First-principles data

formula	symmetry	system	method	remark	result
hexagonal MgScGa	P-62m, No. 189	-	HSE06 hybrid DFT	-	near-Fermi-level density of states (DOS, window half-width ≈ 0.2 eV) 0.142 states/eV per atom
rhombohedral RuIr3(10-10)	R-3m, No. 166	thickness t = 7.8 Å	BLYP	-	near-Fermi-level density of states (DOS, window half-width ≈ 0.2 eV) 1.266 states/eV per atom
monoclinic Ca2Pd2Ga(010)	C2/c, No. 15	thickness t = 5.6 Å	DFT (PBEsol)	-	near-Fermi-level density of states (DOS, window half-width ≈ 0.2 eV) 0.574 states/eV per atom
rhombohedral Ga2Al3	R-3m, No. 166	-	r2SCAN meta-GGA	-	near-Fermi-level density of states (DOS, window half-width ≈ 0.2 eV) 0.355 states/eV per atom
orthorhombic ScNiGa2(010)	Cmcm, No. 63	thickness t = 4.7 Å	HSE06 hybrid DFT	doubtful	near-Fermi-level density of states (DOS, window half-width ≈ 0.2 eV) 0.507 states/eV per atom
tetragonal La3Cu2Zn(110)	P4/mmm, No. 123	thickness t = 10.3 Å	HSE06 hybrid DFT	-	near-Fermi-level density of states (DOS, window half-width ≈ 0.2 eV) 0.812 states/eV per atom
orthorhombic Au4Si(001)	C2221, No. 20	thickness t = 7.8 Å	DFT (PBEsol)	-	near-Fermi-level density of states (DOS, window half-width ≈ 0.2 eV) 0.359 states/eV per atom
fluorite PaO2(110)	-	thickness t = 7.6 Å	r2SCAN meta-GGA	-	near-Fermi-level density of states (DOS, window half-width ≈ 0.2 eV) 1.133 states/eV per atom
hexagonal TiIr3(10-10)	P63/mmc, No. 194	thickness t = 9.5 Å	SG4	doubtful	near-Fermi-level density of states (DOS, window half-width ≈ 0.2 eV) 0.939 states/eV per atom
cubic Ti2NbIn(110)	Fm-3m, No. 225	thickness t = 9.2 Å	r2SCAN meta-GGA	-	near-Fermi-level density of states (DOS, window half-width ≈ 0.2 eV) 1.090 states/eV per atom
MgPdF4	-	film, in (010) orientation,, ~13 Å thick ({110} of the parent tetragonal lattice)	SG4	-	near-Fermi-level density of states (DOS, window half-width ≈ 0.2 eV) 0.717 states/eV per atom
TaMoSi	-	film, in (010) orientation,, film thickness ca. 12 Å, Miller indices {100} in the underlying tetragonal lattice, Ti substitution at the outermost Ta positions	HSE06 hybrid DFT	-	near-Fermi-level density of states (DOS, window half-width ≈ 0.2 eV) 0.409 states/eV per atom; DOS spin polarization near EF 1.62 %; largest on-site spin moment 0.809 Bohr magnetons
tetragonal Au3InSb2	I4/mmm, No. 139	-	HSE06 hybrid DFT	-	near-Fermi-level density of states (DOS, window half-width ≈ 0.2 eV) 0.338 states/eV per atom
tetragonal Ca4Mg	P-421c, No. 114	-	WC	-	near-Fermi-level density of states (DOS, window half-width ≈ 0.2 eV) 1.143 states/eV per atom
hexagonal Fe6SiGe2(10-10)	P-62m, No. 189	thickness t = 16.7 Å	DFT (PBEsol)	-	near-Fermi-level density of states (DOS, window half-width ≈ 0.2 eV) 0.739 states/eV per atom; DOS spin polarization near EF -55.09 %; largest on-site spin moment 2.498 Bohr magnetons
rhombohedral Mg4PtSi2(11-20)	R-3m, No. 166	thickness t = 6.6 Å	r²SCAN+SOC	-	near-Fermi-level density of states (DOS, window half-width ≈ 0.2 eV) 0.386 states/eV per atom
monoclinic Ba2Mg2Ga	C2/c, No. 15	-	DFT (PBEsol)	-	near-Fermi-level density of states (DOS, window half-width ≈ 0.2 eV) 0.692 states/eV per atom; isotropic shear modulus μ (Hill approximation) 12.70 GPa; isotropic Young's modulus in the Voigt–Reuss–Hill (VRH) scheme 32.28 GPa; ν (Hill average) 0.271; longitudinal sound velocity vl (polycrystalline) 3.179 km/s; polycrystalline transverse sound velocity 1.781 km/s
hexagonal CaYRh4Sn2(11-20)	P-6m2, No. 187	thickness t = 11.1 Å	DFT (PBEsol)	-	near-Fermi-level density of states (DOS, window half-width ≈ 0.2 eV) 0.708 states/eV per atom
tetragonal ScCr2Ga4(101)	I4/mmm, No. 139	thickness t = 3.9 Å	r2SCAN meta-GGA	doubtful: the cell's symmetry or starting geometry may have kept it from a lower structure	near-Fermi-level density of states (DOS, window half-width ≈ 0.2 eV) 0.451 states/eV per atom; DOS spin polarization near EF -4.03 %; largest on-site spin moment 0.450 Bohr magnetons
tetragonal Hf2Pt3Pd(110)	P4mm, No. 99	thickness t = 9.7 Å	r2SCAN meta-GGA	doubtful	near-Fermi-level density of states (DOS, window half-width ≈ 0.2 eV) 0.351 states/eV per atom
Nb5Mo4Al	P4/mmm	(110) surface, 4.6 Å film	r2SCAN meta-GGA	-	near-Fermi-level density of states (DOS, window half-width ≈ 0.2 eV) 1.080 states/eV per atom
tetragonal CuGa2Te4(101)	I-42m, No. 121	thickness t = 15.5 Å	DFT (PBEsol)	-	near-Fermi-level density of states (DOS, window half-width ≈ 0.2 eV) 0.500 states/eV per atom
orthorhombic LaAuZn2	Cmcm, No. 63	-	BEEF-vdW	-	near-Fermi-level density of states (DOS, window half-width ≈ 0.2 eV) 0.652 states/eV per atom
tetragonal LaSc5Rh4(101)	P4/mmm, No. 123	thickness t = 12.6 Å	HSE06 hybrid DFT	doubtful	near-Fermi-level density of states (DOS, window half-width ≈ 0.2 eV) 0.439 states/eV per atom
hexagonal Sr2PdCuAs2(11-20)	P-6m2, No. 187	thickness t = 6.3 Å	r2SCAN meta-GGA	-	near-Fermi-level density of states (DOS, window half-width ≈ 0.2 eV) 0.694 states/eV per atom
rhombohedral BaPdAgZn(11-20)	R3m, No. 160	thickness t = 9.0 Å	DFT (PBEsol)	doubtful	near-Fermi-level density of states (DOS, window half-width ≈ 0.2 eV) 0.385 states/eV per atom
trigonal Sc4C2F3	P-3m1, No. 164	freestanding sheet, 2-layer-thick film	BEEF-vdW	-	near-Fermi-level density of states (DOS, window half-width ≈ 0.2 eV) 0.322 states/eV per atom
HfCoSi	Pnma	(001) surface, 14.0 Å film	DFT (PBEsol)	-	near-Fermi-level density of states (DOS, window half-width ≈ 0.2 eV) 0.829 states/eV per atom
hexagonal Mg2MnNi3(10-10)	P63/mmc, No. 194	thickness t = 8.4 Å	HSE06 hybrid DFT	-	near-Fermi-level density of states (DOS, window half-width ≈ 0.2 eV) 0.273 states/eV per atom; DOS spin polarization near EF -20.46 %; largest on-site spin moment 3.898 Bohr magnetons
tetragonal SrPdZnGe2(100)	I-4m2, No. 119	thickness t = 8.5 Å	r²SCAN+SOC	doubtful	near-Fermi-level density of states (DOS, window half-width ≈ 0.2 eV) 0.391 states/eV per atom
ZrWSi	-	film, in (001) orientation,, around 8 Å in thickness, indices relative to the ordered structure's axes, outermost Zr exchanged for Ta	vdW-DF-cx	-	near-Fermi-level density of states (DOS, window half-width ≈ 0.2 eV) 0.644 states/eV per atom
hexagonal ZrNi2Sn(10-10)	P63/mmc, No. 194	thickness t = 11.0 Å	DFT-LDA	-	near-Fermi-level density of states (DOS, window half-width ≈ 0.2 eV) 0.802 states/eV per atom